According to vdW-DF3-opt2, Ag2 Na1 Rb1 Se2 Te4 (C2) (remark: doubtful: it includes the strain energy of another functional's geometry) has a ΔH$_{mix}$ relative to RbAgSeTe$_{2}$ (C2/c) and NaAgSeTe$_{2}$ (C2/c) of 8.833 meV atom⁻¹.